Within DFT-PBEsol, the (11-20) surface of Ge3C (space group P3m1) (5.4 Å film) is found to have a specific surface energy of 0.54 J m-2.

The (11-20) surface of Hf2P2S (space group P-3m1) (5.6 Å film) was studied in revPBE (remark: doubtful: it includes the strain energy of another functional's geometry), where its specific surface energy equals 0.50 J m-2.

The (10-11) surface of Fe2O3 (space group R-3c) (5.8 Å film) was studied in DFT-PBEsol, where its magnetization M equals 0.79 μB/atom.

Within DFT-PBEsol, the (100) surface of SnSi2CGe2 (space group Imm2) (7.7 Å film) (remark: doubtful: it includes the strain energy of another functional's geometry) is found to have a specific surface energy of 1.18 J m-2.